Simulation summary

## ordered Ga0.5Al0.5N in No. 156, +1.2% biaxial strain in the (0001) plane
PBEsol on HSE06 bands + spin-orbit coupling results
μ_n (directional avg., T = 300 K): 1076 cm² V⁻¹ s⁻¹
average in-plane electron mobility at 300 K (strain plane): 1191 cm² V⁻¹ s⁻¹
mobility of electrons along the normal to the strained plane at T = 300 K: 847.4 cm² V⁻¹ s⁻¹
directionally averaged hole mobility at 300 K: 40.72 cm² V⁻¹ s⁻¹
μ_h (strain-plane average, 300 K): 32.78 cm² V⁻¹ s⁻¹
mobility of holes along the normal to the strained plane at T = 300 K: 56.60 cm² V⁻¹ s⁻¹
measured: Ga0.5Al0.5N (alloy, P63mc): electron mobility 74 cm²/(V s) (film, 4.4e+18 carriers per cm³, n-type, Si-In co-doped); Ga0.5Al0.5N (alloy, wurtzite, P63mc): hole mobility 2.7 cm²/(V s) (film, 2.2e+17 carriers per cm³, p-type, Mg-doped, on AlN/sapphire template)

## GaYN2 in No. 115
PBEsol on HSE06 bands + spin-orbit coupling results
remark: doubtful
μ_n (directional avg., T = 300 K): 504.6 cm² V⁻¹ s⁻¹
mobility of electrons within the basal plane at T = 300 K: 493.3 cm² V⁻¹ s⁻¹
c-axis electron mobility at 300 K: 527.1 cm² V⁻¹ s⁻¹